DFT results

Within r2SCAN+rVV10, an orthorhombic Ba₅Se₄S(001) slab [No. 71] (top layer half a plane of BaSe, then BaSe, BaSe and BaSe, from the bulk band edges) is found to have an ionization potential of 4.66 eV. Within r²SCAN, a tetragonal Ta₂AlO₆(001) slab [No. 136] (top layer half a plane of AlO₂, then TaO₂, from the bulk band edges) is found to have an ionization potential of 3.66 eV. Within r2SCAN+rVV10, a rhombohedral InZnAsTe(01-18) slab [No. 160] (top layer half a plane of InAs, then ZnTe, from the bulk band edges) is found to have an ionization potential of 5.22 eV. Within HSE06, a monoclinic AgCa₅O₆(111) slab [No. 12] (top layer Ca₂O₂, then CaAgO₂, from the bulk band edges) is found to have an ionization potential of 4.27 eV. a triclinic C₂₀H₂₆CoF₈N₄O₁₀(110) slab [No. 2] (top layer half a plane of H, then F (out of OFH), O (out of COH), H (out of H₂N), F (out of FH₂), COH (out of C₂OH), O, CoC₂, O, C₂O (out of C₂OH) and FH₂, from the bulk band edges) was studied in HSE06, where its ionization potential equals 6.22 eV. The (010) surface of Ca2BiVO6 [Cmc21] (ending in half a plane of O over VO, from the bulk band edges) was studied in r²SCAN, where its ionization potential equals 6.92 eV. Within r²SCAN, a tetragonal MgP₂(101) slab [No. 96] (top layer Mg (out of MgP), then P (out of MgP) and P, from the bulk band edges) is found to have an ionization potential of 5.15 eV. The (001) surface of Cd2Sn2SbP3 [C2] (ending in half a plane of Sb over Cd, from the bulk band edges) was studied in HSE06, where its ionization potential equals 4.72 eV.